Simulation summary

r2SCAN meta-GGA gives SrGeRuO5 (space group C2/c, #15) (temp. 300 K) a median free path ℓ of the phonons that carry heat of 25 nm, a v_median of heat-carrying phonons of 2.9 km/s and a thermal-conductivity-weighted median phonon lifetime of 6.8 ps.

r²SCAN+U predicts that Ba3Ta2MoO9 (space group P-3m1, #164) (temp. 600 K) has a median free path ℓ of the phonons that carry heat of 15 nm, a v_median of heat-carrying phonons of 2.7 km/s and a thermal-conductivity-weighted median phonon lifetime of 5.4 ps.

r²SCAN+U gives α-ferrous sulfate (space group Cmcm, #63) (temp. 300 K) a median free path ℓ of the phonons that carry heat of 15 nm, a v_median of heat-carrying phonons of 2.9 km/s and a thermal-conductivity-weighted median phonon lifetime of 5.0 ps.

r2SCAN meta-GGA predicts that double perovskite Ba2ScNbO6 (temp. 600 K) has a median free path ℓ of the phonons that carry heat of 6.1 nm, a v_median of heat-carrying phonons of 3.4 km/s and a thermal-conductivity-weighted median phonon lifetime of 2.7 ps.

r2SCAN meta-GGA predicts that HoPS4 (space group I41/acd) (at 600 K) has a median free path ℓ of the phonons that carry heat of 24 nm, a v_median of heat-carrying phonons of 2.4 km/s and a thermal-conductivity-weighted median phonon lifetime of 9.7 ps.

r2SCAN meta-GGA gives Ir3Si (space group I4/mcm, #140) (temp. 600 K) a median free path ℓ of the phonons that carry heat of 3.8 nm, a v_median of heat-carrying phonons of 1.9 km/s and a thermal-conductivity-weighted median phonon lifetime of 2.3 ps.

r²SCAN+rVV10 gives AuAlSe2 (space group P42/m) (at 300 K) a median free path ℓ of the phonons that carry heat of 14 nm, a v_median of heat-carrying phonons of 1.5 km/s and a thermal-conductivity-weighted median phonon lifetime of 14 ps.

r2SCAN meta-GGA gives Ba2Y(CO3)2F3 (space group Pbcn) (at 300 K) a median free path ℓ of the phonons that carry heat of 20 nm, a v_median of heat-carrying phonons of 2.4 km/s and a thermal-conductivity-weighted median phonon lifetime of 7.7 ps.

r2SCAN meta-GGA predicts that LiLa(CN2)2 (space group P21/m, #11) (temp. 600 K) has a median free path ℓ of the phonons that carry heat of 6.7 nm, a v_median of heat-carrying phonons of 2.8 km/s and a thermal-conductivity-weighted median phonon lifetime of 2.3 ps.

r²SCAN+U predicts that MgNiF4 (space group I41md, #109) (temp. 300 K) has a median free path ℓ of the phonons that carry heat of 27 nm, a v_median of heat-carrying phonons of 3.3 km/s and a thermal-conductivity-weighted median phonon lifetime of 7.8 ps.

r2SCAN meta-GGA gives holmium pentaphosphide (HoP5) (space group P21/m, #11) (temp. 600 K) a median free path ℓ of the phonons that carry heat of 39 nm, a v_median of heat-carrying phonons of 2.9 km/s and a thermal-conductivity-weighted median phonon lifetime of 11 ps.

r2SCAN meta-GGA gives terbium(III) sulfide (Tb2S3) (space group Pnma, #62) (temp. 600 K) a median free path ℓ of the phonons that carry heat of 12 nm, a v_median of heat-carrying phonons of 2.4 km/s and a thermal-conductivity-weighted median phonon lifetime of 5.0 ps.

r2SCAN meta-GGA predicts that orthorhombic distrontium germanide (temp. 600 K) has a median free path ℓ of the phonons that carry heat of 4.9 nm, a v_median of heat-carrying phonons of 1.7 km/s and a thermal-conductivity-weighted median phonon lifetime of 2.6 ps.

r²SCAN+rVV10 predicts that NbS2Cl2 (space group C2/m, #12) (temp. 600 K) has a median free path ℓ of the phonons that carry heat of 23 nm, a v_median of heat-carrying phonons of 3.0 km/s and a thermal-conductivity-weighted median phonon lifetime of 7.0 ps.

r²SCAN+rVV10 predicts that Ba3MnUS6 (space group R-3c, #167) (temp. 600 K) has a median free path ℓ of the phonons that carry heat of 18 nm, a v_median of heat-carrying phonons of 2.3 km/s and a thermal-conductivity-weighted median phonon lifetime of 6.3 ps.

r2SCAN meta-GGA predicts that Li4GeO4 (space group Cmcm) (at 300 K) has a median free path ℓ of the phonons that carry heat of 33 nm, a v_median of heat-carrying phonons of 3.9 km/s and a thermal-conductivity-weighted median phonon lifetime of 8.0 ps.

r2SCAN meta-GGA predicts that Cd2OS (space group Cmc21) (at 300 K) has a median free path ℓ of the phonons that carry heat of 18 nm, a v_median of heat-carrying phonons of 1.8 km/s and a thermal-conductivity-weighted median phonon lifetime of 9.3 ps.

r2SCAN meta-GGA gives monoclinic ZrO2 (space group P21/c) (at 600 K) a median free path ℓ of the phonons that carry heat of 9.5 nm, a v_median of heat-carrying phonons of 3.6 km/s and a thermal-conductivity-weighted median phonon lifetime of 2.5 ps.

r2SCAN meta-GGA gives Zr2Pd2GaBi (space group I-42d, #122) (temp. 300 K) a median free path ℓ of the phonons that carry heat of 89 nm, a v_median of heat-carrying phonons of 2.3 km/s and a thermal-conductivity-weighted median phonon lifetime of 28 ps.

r²SCAN+rVV10 predicts that CsNaSe (space group P4/nmm, #129) (temp. 300 K) has a median free path ℓ of the phonons that carry heat of 21 nm, a v_median of heat-carrying phonons of 1.5 km/s and a thermal-conductivity-weighted median phonon lifetime of 11 ps.

r²SCAN+U+rVV10 gives NiCo5O12 (space group P-1, #2) (temp. 600 K) a median free path ℓ of the phonons that carry heat of 37 nm, a v_median of heat-carrying phonons of 5.1 km/s and a thermal-conductivity-weighted median phonon lifetime of 7.0 ps.

r²SCAN+U predicts that Ba2CrSbO6 (space group Fm-3m, #225) (temp. 600 K) has a median free path ℓ of the phonons that carry heat of 30 nm, a v_median of heat-carrying phonons of 3.4 km/s and a thermal-conductivity-weighted median phonon lifetime of 6.3 ps.

r2SCAN meta-GGA predicts that Ca2HfO4 (space group Pbam, #55) (temp. 300 K) has a median free path ℓ of the phonons that carry heat of 26 nm, a v_median of heat-carrying phonons of 3.2 km/s and a thermal-conductivity-weighted median phonon lifetime of 8.6 ps.

r2SCAN meta-GGA predicts that chalcopyrite magnesium silicon phosphide (space group I-42d, #122) (temp. 600 K) has a median free path ℓ of the phonons that carry heat of 83 nm, a v_median of heat-carrying phonons of 4.0 km/s and a thermal-conductivity-weighted median phonon lifetime of 16 ps.